Calculated properties

We ran rev-vdW-DF2 on Si3H8 adsorbed on Si-terminated CoSi2(111) precovered with 3.4 acac per nm² (1.49 nm² cell, acac: acetylacetonate) (remark: the layer has a lower arrangement that the search missed) and found that its longest Si-H bond length in the adsorbate is 1.50 angstrom and its adsorbate Si–Si bond length is 2.35 angstrom.

When SiH₄/PtSi(011) (b < a < c setting, Si-terminated) with 5.7 F/nm² preadsorbed (A = 1.58 nm²) is calculated with rev-vdW-DF2 (remark: the surface itself rearranges; the layer rearranges into a lower form than its reference; it may split as it lands), the longest Si-H bond length in the adsorbate is 1.51 angstrom.